First-principles data

compound & space group & case & method & result \\
\hline
Ga$_4$Sr & I4/mmm, no. 139 & (001) facet, a half-occupied layer of Sr termination above Ga & r2SCAN & surface energy 1.02 J/m2 \\
YPd2Ga3 & P6/mmm & (10-11) surface, ending in half a plane of Pd over YGa2 & r2SCAN & work function 4.00 eV \\